First-principles data

According to RPBE//rev-vdW-DF2, Al(CH3)Cl2 on the (101) face of Al/Cu-terminated θ-CuAl2 (remark: the same calculation in rev-vdW-DF2 missed its lab check) has an adsorption energy (negative values indicate binding) of -0.57 eV and a formation energy ΔEf with respect to solid aluminum and gaseous CH4, HCl and H2 of -1.99 eV.

At the optB88-vdW//rev-vdW-DF2 level, the next CO adsorbed on the (211) face of rhodium with an existing adlayer of 9.4 CO/nm² (slab cell with a surface area of 1.07 nm²) (remark: the same calculation in rev-vdW-DF2 missed its lab check on clean surfaces) shows an adsorption energy (negative values indicate binding) of -1.49 eV and a weakening of adsorption relative to the clean surface (positive if weaker) of 0.63 eV.

According to RPBE//rev-vdW-DF2, NO adsorbed on the Mo(110) surface precovered with 1.7 × 10^14 C6H6/cm² (slab cell with a surface area of 1.75 nm²) (remark: the same calculation in rev-vdW-DF2 missed its lab check on clean surfaces) has an adsorption energy (negative values indicate binding) of -3.03 eV.

According to rev-vdW-DF2//r2SCAN+rVV10, Ta(NtBu)(NEt2)3 adsorbed on bare rutile TiO2(110) (non-dissociative adsorption, θ = 0.65 nm⁻²) (remark: not checked against measurements; depends on the slab's thickness; at best metastable, as a reacted form is lower in r2SCAN+rVV10) has an E_ads (negative for stable adsorption) of -1.20 eV.

At the RPBE//rev-vdW-DF2 level, adsorbed CH3CH2I on the ruthenium (0001) surface already bearing 1.9 methylcyclopentadienyl groups per square nanometer (slab cell with a surface area of 1.59 nm²) (remark: the same calculation in rev-vdW-DF2 missed its lab check on clean surfaces) shows an adsorption energy (negative values indicate binding) of -0.14 eV.

According to r2SCAN+rVV10//rev-vdW-DF2, NO adsorbed on the (111) surface of iridium precovered with 1.9 hfac per nm² (1.61 nm² cell, hfac: hexafluoroacetylacetonate) (remark: the same calculation in rev-vdW-DF2 missed its lab check on clean surfaces) has an adsorption energy (negative values indicate binding) of -2.13 eV.

At the optB88-vdW//rev-vdW-DF2 level, SiCl4 adsorbed on Si-terminated TaSi2(10-12) precovered with 15.7 F per nm² (slab cell with a surface area of 1.53 nm²) (remark: the same calculation in rev-vdW-DF2 missed its lab check on clean surfaces; the surface itself rearranges; the layer rearranges into a lower form than its reference; the layer has a lower arrangement that the search missed; the search may have missed a lower arrangement of the layer; may include a further rebuilding of the surface) shows an adsorption energy (negative values indicate binding) of -0.47 eV and a weakening of adsorption relative to the clean surface (positive if weaker) of 0.05 eV.

At the r2SCAN+rVV10 level, SiHMe3 adsorbed on Si(111), with one CH3 on each top Si atom (non-dissociative adsorption, θ = 0.87 nm⁻²) (remark: not checked against measurements) shows an E_ads (negative for stable adsorption) of -0.27 eV.

At the optB88-vdW//rev-vdW-DF2 level, Co(acac)3 adsorbed on Si-terminated CoSi2(111) precovered with 4.0 Si per nm² (1.49 nm² cell, acac: acetylacetonate) (remark: the same calculation in rev-vdW-DF2 missed its lab check on clean surfaces) shows an adsorption energy (negative values indicate binding) of -1.58 eV and a weakening of adsorption relative to the clean surface (positive if weaker) of -0.50 eV.

According to rev-vdW-DF2, Zn(C2H5)F/Pt(111) (remark: this method missed its lab check) has an adsorption energy (negative values indicate binding) of -1.15 eV and a formation energy ΔEf with respect to solid zinc and gaseous CH4, HF and H2 of 0.61 eV.

According to optB88-vdW//rev-vdW-DF2, CH3F adsorbed on Si-terminated Mo5Si3(110) (remark: the same calculation in rev-vdW-DF2 missed its lab check) has an adsorption energy (negative values indicate binding) of -0.27 eV and a reaction energy to form it from the gases CH4, HF and H2 of 0.81 eV.

At the r2SCAN+rVV10//rev-vdW-DF2 level, SiH4 adsorbed on Si-terminated NiSi2(111) precovered with 7.8 Cl per nm² (slab cell with a surface area of 1.15 nm²) (remark: the same calculation in rev-vdW-DF2 missed its lab check on clean surfaces) shows an adsorption energy (negative values indicate binding) of -0.15 eV and a weakening of adsorption relative to the clean surface (positive if weaker) of 0.06 eV.

At the RPBE-D3//r2SCAN+rVV10 level, CO adsorbed on β-Si3N4(0001) with 6.0 Cl and 6.0 NH per nm² (coverage 0.67 per nm², intact) (remark: not checked against measurements) shows an E_ads (negative for stable adsorption) of -0.11 eV.

According to RPBE-D3//r2SCAN+rVV10, an atom of nitrogen adsorbed on SH- and H-functionalized Ge(100)-2×1 (one of each on every dimer, SH groups aligned on the same side of the row) (surface coverage 0.78 /nm²) (remark: not checked against measurements; at best metastable, as a reacted form is lower in r2SCAN+rVV10; a bond of the surface opens) has an E_ads (negative for stable adsorption) of -3.46 eV and an adsorption energy referenced to half a gas-phase N2 molecule of 1.60 eV.

At the r2SCAN+rVV10//rev-vdW-DF2 level, Ti(C6H6)2 adsorbed on Si-terminated C54-TiSi2(111) precovered with 5.5 I per nm² (1.82 nm² cell) (remark: the same calculation in rev-vdW-DF2 missed its lab check on clean surfaces) shows an adsorption energy (negative values indicate binding) of -1.50 eV.

According to HSE06-D3//r2SCAN+rVV10, MgCp2 adsorbed on bare wurtzite ZnO(10-10) (non-dissociative adsorption, θ = 0.75 nm⁻²) (remark: not checked against measurements; partly dissociated, with a bond stretched by over 18%) has an E_ads (negative for stable adsorption) of -3.28 eV.